Computed values

1. Al (100) (Fm-3m) on SrMoO4 (001) (I41/a): r2SCAN+rVV10 shortest interatomic distance across the interface 1.83 angstrom, interface dipole 0.912 eV
2. Im-3m Na(110) on P2/c GdTaO4(001): r2SCAN+rVV10 shortest interatomic distance across the interface 2.24 angstrom, interface dipole -0.339 eV
3. CoSi2 (110) (Fm-3m) on Ge (100) (Fd-3m): r2SCAN+rVV10 shortest interatomic distance across the interface 2.19 angstrom, interface dipole 0.679 eV
4. Ni2Si (100) (Pnma) on AlGaAs2 (001) (P-4m2) [zincblende (100)]: r2SCAN+rVV10 shortest interatomic distance across the interface 2.25 angstrom, interface dipole -0.0441 eV